r2SCAN + T-matrix and Boltzmann transport run on 4H-silicon carbide, Ga_Si defect, 4H polytype, hexagonal (h) Si site, charge -1, no free-carrier scattering, 1e20 defects/cm³ (remark: this method missed its lab check on dopants that give free carriers) finished: average phonon-defect scattering rate at 2 THz due to the mass difference only = 0.18 ns⁻¹, average phonon-defect scattering rate at 3 THz due to the mass difference only = 1.1 ns⁻¹, average phonon-defect scattering rate at 4 THz due to the mass difference only = 4.8 ns⁻¹, average phonon-defect scattering rate at 6 THz due to the mass difference only = 83 ns⁻¹, average phonon-defect scattering rate at 8 THz due to the mass difference only = 130 ns⁻¹, average phonon-defect scattering rate at 12 THz due to the mass difference only = 55 ns⁻¹